Computed values

| formula | space group | method | isotropic shear modulus [GPa] | isotropic Young's modulus [GPa] | effective isotropic Poisson ratio | elastic stiffness coefficient c11 [GPa] | elastic stiffness coefficient c12 [GPa] | elastic stiffness coefficient c13 [GPa] | experiment |
|---|---|---|---|---|---|---|---|---|---|
| chalcopyrite CdSnAs₂ | - | optB86b-vdW | 22.6 | 59.0 | 0.308 | 70.7 | 41.7 | 41.8 | Young's modulus = 75.3 GPa |
| Ba1 F4 Mn1 | Cmc2₁, no. 36 | optB86b-vdW | 21.1 | 56.0 | 0.329 | 135 | 41.8 | 58.1 | - |